Simulation summary

[r²SCAN] O-segregated Rh(111)/TiN(001) coincidence interface, A = 1.00 nm² per solute, coincidence lattice of 16:11 surface meshes, azimuthal rotation 4.3°, TiN strained by 2.4% and -0.8% (remark: not checked against measurements; an idealized interface, with no sites tried inside the TiN; the host has moments that may be an artifact): bulk-to-free-surface segregation energy of an interstitial solute in rhodium, onto the Rh fracture surface (negative ⇒ segregation favoured) = -3.23 eV